{"formula": "Pd3 Se8 Ta2", "sg": "Pbam, No. 55", "xc": "AMSET without the carriers' screening of phonons (r2SCAN's bands fitted to HSE06's, with spin-orbit coupling)", "fraction of hole scattering due to polar phonons in the pure crystal at 300 K [%]": 84, "ratio of the maximum p-type power factor along the best axis to the worst-axis power factor at the same carrier concentration (AMSET, 300 K)": 29.0, "peak thermoelectric power factor (PF) for holes along the most favorable axis calculated with AMSET at 300 K [μW/(cm K²)]": 23.2, "p-type conductivity at p = 10¹⁹ cm⁻³ and 300 K (AMSET) [S/cm]": 24, "AMSET carrier mobility at a p-type doping level of 10¹⁹ cm⁻³ and T = 300 K [cm2/V·s]": 15}
{"formula": "Cd2 Hg1 Te3", "sg": "Cc, No. 9", "xc": "AMSET without the carriers' screening of phonons (r2SCAN's bands fitted to HSE06's, with spin-orbit coupling)", "fraction of hole scattering due to polar phonons in the pure crystal at 300 K [%]": 95, "ratio of the maximum p-type power factor along the best axis to the worst-axis power factor at the same carrier concentration (AMSET, 300 K)": 1.1, "peak thermoelectric power factor (PF) for holes along the most favorable axis calculated with AMSET at 300 K [μW/(cm K²)]": 7.6, "p-type conductivity at p = 10¹⁹ cm⁻³ and 300 K (AMSET) [S/cm]": 66, "AMSET carrier mobility at a p-type doping level of 10¹⁹ cm⁻³ and T = 300 K [cm2/V·s]": 41}
{"formula": "Cd1 Cu2 Se2 Si1 Te2", "sg": "Fmm2, No. 42", "xc": "AMSET without the carriers' screening of phonons (r2SCAN's bands fitted to HSE06's, with spin-orbit coupling)", "fraction of hole scattering due to polar phonons in the pure crystal at 300 K [%]": 97, "ratio of the maximum p-type power factor along the best axis to the worst-axis power factor at the same carrier concentration (AMSET, 300 K)": 2.6, "peak thermoelectric power factor (PF) for holes along the most favorable axis calculated with AMSET at 300 K [μW/(cm K²)]": 11.0, "p-type conductivity at p = 10¹⁹ cm⁻³ and 300 K (AMSET) [S/cm]": 106, "AMSET carrier mobility at a p-type doping level of 10¹⁹ cm⁻³ and T = 300 K [cm2/V·s]": 66}
{"formula": "In1 N1 O1 Zn1", "sg": "Pca2₁, No. 29", "xc": "AMSET without the carriers' screening of phonons (r2SCAN's bands fitted to HSE06's, with spin-orbit coupling)", "fraction of hole scattering due to polar phonons in the pure crystal at 300 K [%]": 63, "ratio of the maximum p-type power factor along the best axis to the worst-axis power factor at the same carrier concentration (AMSET, 300 K)": 6.3, "peak thermoelectric power factor (PF) for holes along the most favorable axis calculated with AMSET at 300 K [μW/(cm K²)]": 12.5, "p-type conductivity at p = 10¹⁹ cm⁻³ and 300 K (AMSET) [S/cm]": 16, "AMSET carrier mobility at a p-type doping level of 10¹⁹ cm⁻³ and T = 300 K [cm2/V·s]": 10}
{"formula": "Ag1 In3 P2 Te2", "sg": "P4̄m2, No. 115", "xc": "AMSET without the carriers' screening of phonons (r2SCAN's bands fitted to HSE06's, with spin-orbit coupling)", "fraction of hole scattering due to polar phonons in the pure crystal at 300 K [%]": 95, "ratio of the maximum p-type power factor along the best axis to the worst-axis power factor at the same carrier concentration (AMSET, 300 K)": 23.0, "peak thermoelectric power factor (PF) for holes along the most favorable axis calculated with AMSET at 300 K [μW/(cm K²)]": 9.1, "p-type conductivity at p = 10¹⁹ cm⁻³ and 300 K (AMSET) [S/cm]": 148, "AMSET carrier mobility at a p-type doping level of 10¹⁹ cm⁻³ and T = 300 K [cm2/V·s]": 92}
{"formula": "Ag2 Be1 Ge1 Se4", "sg": "I4̄, No. 82", "xc": "AMSET without the carriers' screening of phonons (r2SCAN's bands fitted to HSE06's, with spin-orbit coupling)", "fraction of hole scattering due to polar phonons in the pure crystal at 300 K [%]": 92, "ratio of the maximum p-type power factor along the best axis to the worst-axis power factor at the same carrier concentration (AMSET, 300 K)": 1.6, "peak thermoelectric power factor (PF) for holes along the most favorable axis calculated with AMSET at 300 K [μW/(cm K²)]": 5.9, "p-type conductivity at p = 10¹⁹ cm⁻³ and 300 K (AMSET) [S/cm]": 57, "AMSET carrier mobility at a p-type doping level of 10¹⁹ cm⁻³ and T = 300 K [cm2/V·s]": 36}
{"formula": "CuCd2GaTe4", "sg": "I-42m", "xc": "AMSET without the carriers' screening of phonons (r2SCAN's bands fitted to HSE06's, with spin-orbit coupling)", "fraction of hole scattering due to polar phonons in the pure crystal at 300 K [%]": 95, "ratio of the maximum p-type power factor along the best axis to the worst-axis power factor at the same carrier concentration (AMSET, 300 K)": 1.1, "peak thermoelectric power factor (PF) for holes along the most favorable axis calculated with AMSET at 300 K [μW/(cm K²)]": 11.5, "p-type conductivity at p = 10¹⁹ cm⁻³ and 300 K (AMSET) [S/cm]": 102, "AMSET carrier mobility at a p-type doping level of 10¹⁹ cm⁻³ and T = 300 K [cm2/V·s]": 64}
{"formula": "half-Heusler ThNiSn", "xc": "AMSET without the carriers' screening of phonons (r2SCAN's bands fitted to HSE06's, with spin-orbit coupling)", "fraction of hole scattering due to polar phonons in the pure crystal at 300 K [%]": 87, "ratio of the maximum p-type power factor along the best axis to the worst-axis power factor at the same carrier concentration (AMSET, 300 K)": 1.0, "peak thermoelectric power factor (PF) for holes along the most favorable axis calculated with AMSET at 300 K [μW/(cm K²)]": 67.4, "p-type conductivity at p = 10¹⁹ cm⁻³ and 300 K (AMSET) [S/cm]": 1048, "AMSET carrier mobility at a p-type doping level of 10¹⁹ cm⁻³ and T = 300 K [cm2/V·s]": 652}